Formula  Space group  System  Functional  Remark  Surface formation energy [J/m²]
Cs2WS4 (cesium tetrathiotungstate)  Pnma, no. 62  (010) face  r2SCAN+rVV10  -  0.25
Ti8C3N2  C2/m  (221) surface  DFT-r2SCAN  -  2.01
barium molybdenum oxide Ba3Mo2O8  C2/c, no. 15  (20-1) face  DFT-r2SCAN  -  0.53
TaOs3  Pm-3m  (111) surface  DFT-r2SCAN  -  2.71
FeSi-type osmium monosilicide  -  (221) face  DFT-r2SCAN  may be polar  2.54
Zr-Zn-Sn compound Zr5ZnSn3  P63/mcm, no. 193  (11-20) face  DFT-r2SCAN  -  1.67
Ti-Zn compound Ti3Zn2  I4/mmm, no. 139  (001) face  DFT-r2SCAN  -  1.69
Co21Ge2B6  Fm-3m, no. 225  (100) face  DFT-r2SCAN  -  2.30
β-BiCsS2  -  (110) face  r2SCAN+rVV10  -  0.31
CaFe2O4-type La2BaO4  -  (101) face  DFT-r2SCAN  -  0.88
defect chalcopyrite zinc indium telluride  -  (110) face  r2SCAN+rVV10  may be polar  0.54
β-selenium dioxide  -  (210) face  r2SCAN+rVV10  perhaps lowered by a distortion  0.42
CsMgBr3 (cesium magnesium bromide)  P63/mmc, no. 194  (11-20) face  r2SCAN+rVV10  -  0.25
cesium lithium thallium fluoride Cs2LiTlF6  Fm-3m, no. 225  (100) face  DFT-r2SCAN  -  0.33
neodymium cobalt oxide Nd5Co2O12  C2/m, no. 12  (310) face  DFT-r2SCAN  may be polar  0.94
strontium ruthenium oxide Sr2Ru3O8  C2/m, no. 12  (110) face  DFT-r2SCAN  -  1.01
gadolinium nickel oxide GdNi7O12  Im-3, no. 204  (110) face  DFT-r2SCAN  -  1.79
hafnium iron silicide Hf2Fe3Si  P63/mmc, no. 194  (10-11) face  r2SCAN+rVV10  -  2.93
ordered Ga0.5Al0.5As0.5P0.5  R3m, no. 160  (11-26) face  DFT-r2SCAN  -  1.09
titanium tin carbide MAX phase  -  (10-10) face  DFT-r2SCAN  -  1.56
K6Si2OS6  P21/c, no. 14  (11-1) face  DFT-r2SCAN  -  0.27
Ca-Ni-Zn compound CaNi2Zn3  P6/mmm, no. 191  (30-31) face, NSP calculation  DFT-r2SCAN  -  1.33
rock-salt CaTe  Fm-3m  (100) surface  r2SCAN+rVV10  -  0.46
dimorphite (tetraarsenic trisulfide)  -  (120) face  r2SCAN+D4  -  0.15